a-In-Ga-O (cation ratio In:Ga = 1:1), Ga atom (bonded to 4 O; 3.86 Å from the defect) at an O vacancy holding one H (charge -1; as H on metal; the missing O was bonded to 3 In and 1 Ga; nearest metals In at 2.0 Å, Ga at 2.1 Å, In at 2.2 Å, In at 2.4 Å and Ga at 3.2 Å) by r²SCAN (remark: not checked against measurements; a learned potential made the glass; it may ionize in a larger cell; metals trap two of the electrons, and in HSE06 such forms are almost never as stable as charge +1; without the cell's charged background, about 0.2 eV higher per unit of positive charge; with the core hole its sign may differ) → initial-state Ga 1s binding-energy shift (relative to its element's mean in the defect-free film) -0.27 eV, initial-state Ga 1s binding-energy shift (relative to the same atom without the defect) -0.03 eV
amorphous InGaZnO4, Ga atom (bonded to 4 O; 3.13 Å from the defect) at interstitial H (charge -1; as H on metal; nearest metals Ga at 1.6 Å, Ga at 2.6 Å, In at 2.7 Å, Zn at 2.9 Å and Ga at 3.0 Å) by r²SCAN (remark: not checked against measurements; a learned potential made the glass; usually not the lowest form at this charge; without the cell's charged background, about 0.2 eV higher per unit of positive charge; with the core hole its sign may differ) → initial-state Ga 1s binding-energy shift (relative to its element's mean in the defect-free film) 0.07 eV, initial-state Ga 1s binding-energy shift (relative to the same atom without the defect) -0.10 eV